r2SCAN+rVV10 predicts that the reaction MoO2Cl2 → MoO2Cl2* (between the inhibitors) at a full inhibitor layer of butylamine (bound by BuNH2 → C4H10N* + ½ H2; 5.9 per nm²) on bare Mo(110) (1.54 nm² cell) (remark: not checked against measurements; the adsorbed precursor is ionized, so this holds only at about one per cell; the inhibitors move aside, over an unknown barrier; the top may be a constrained point on the way into the layer) has an activation barrier (from the adsorbed state) of 1.97 eV.
RPBE//r2SCAN+rVV10 gives the etch step (*Si)2CCl2 + HCl(g) → (*Si)CHCl2 + *SiCl (HCl breaking the C-Si back bond; once the site has reacted with 1 Cl2; C in place of the reacting Si atom) on Si(100)-(2×1), with one Cl on each dimer atom (1.18 nm² cell) (remark: r2SCAN+rVV10 missed its lab check on barriers; a lower path may exist; includes the strain of a crowded layer) an activation barrier (from the adsorbed state) of 2.73 eV, a transition-state energy (relative to the separated reactants) of 2.80 eV, a reverse barrier of 2.48 eV and an overall barrier (largest rise from any state to a later one) of 2.80 eV.
RPBE//r2SCAN+rVV10 gives the etch step (*O)3Si(OH) + HF(g) + H2O(g) → (*O)3SiF + H2O(g) + H2O(g) (HF replacing OH, with H2O as the proton's relay) on amorphous SiO2 with a free OH density of 1.4 nm⁻² (surface Si with pre-reaction bonds to O of 1.62, 1.64, 1.64 and 1.66 Å, of which the 1.62 Å one breaks, lateral cell area 1.45 nm²) (remark: r2SCAN+rVV10 missed its lab check on barriers; a lower adsorbed state, with the proton already passed, may exist; one patch of a glass that a learned potential made; one site of one small amorphous model; other bonds change too; the surface is metastable, as it has a lower form) an activation barrier (from the adsorbed state) of 0.52 eV.
HSE06-D3(BJ)//r2SCAN+rVV10 gives the reaction OH* + EtSH → SEt* + H2O (EtSH = ethanethiol) on amorphous HfO2 with 6.7 OH per nm² (1.19 nm² cell) (remark: r2SCAN+rVV10 missed its lab check on barriers; an approximate top, which may be no true saddle; one patch of a glass that a learned potential made) an activation barrier (from the adsorbed state) of 0.42 eV and a transition-state energy (relative to the separated reactants) of -0.64 eV.
HSE06-D3(BJ)//r2SCAN+rVV10 gives the etch step CH3F(g) → CH3 (on 1 N) + F (on 1 Si) (CH3F breaking its C-F bond) on clean β-Si3N4(0001) surface (supercell cross-section 1.50 nm²) (remark: not checked against measurements; a lower path may exist; the surface is metastable, as it has a lower form) an activation barrier (from the adsorbed state) of 0.85 eV, a transition-state energy (relative to the separated reactants) of -0.26 eV and a reverse barrier of 4.17 eV.
r2SCAN+rVV10 predicts that the reaction SiH2* → Si* + H2(g) (elimination from an adsorbed fragment; the group's H leaves with one of its own H atoms) bridging the two atoms of one dimer (Ge and Ge) on H-terminated Si(001)-(2×1) with one monolayer of Ge on top, bare only at the reaction site (periodic surface cell, 2.36 nm²) (remark: not checked against measurements; a higher saddle may lie on the way) has an activation barrier of 1.81 eV and a reverse barrier (from the adsorbed products) of 0.24 eV.
RPBE//r2SCAN+rVV10 predicts that the reaction O-MoCl4* + H2O → O-MoCl3(OH)* + HCl (co-reactant's ligand exchange; following O-H* + MoCl5 → O-MoCl4* + HCl; the grafted Mo is bonded to one O of the surface) on OH-terminated α-Al2O3(0001) with a bridging-OH coverage of 15.3 per nm² (periodic surface cell, 1.37 nm²) (remark: r2SCAN+rVV10 missed its lab check on barriers) has an activation barrier (from the adsorbed state) of 0.64 eV, a transition-state energy (relative to the separated reactants) of 0.35 eV, a reverse barrier (from the adsorbed products) of 0.29 eV and an overall barrier (largest rise from any state to a later one, desorption included) of 0.64 eV.
optB88-vdW//r2SCAN+rVV10 predicts that the reaction [C6H13S]* + Ru(tmm)(CO)3 → [C6H13S]Ru(tmm)(CO)2* + CO (Ru(tmm)(CO)3 = tricarbonyl(trimethylenemethane)ruthenium) at a full inhibitor layer of hexanethiol (bound by HexSH → C6H13S* + ½ H2; 5.6 per nm²) on pristine TiN(100) (simulation cell cross-section 1.78 nm²) (remark: not checked against measurements; from a constrained structure, not a true saddle; its electronic state is in doubt) has an activation barrier (from the adsorbed state) of 6.88 eV.
optB88-vdW//r2SCAN+rVV10 predicts that the reaction RuO4 → RuO3* + O* at a full inhibitor layer of acetic acid (bound by AcOH → C2H3O2* + ½ H2; 7.6 per nm²), less one molecule per cell, on clean Ru(0001) surface (simulation cell cross-section 1.57 nm²) (remark: not checked against measurements; its electronic state is in doubt) has an activation barrier (from the adsorbed state) of 0.73 eV.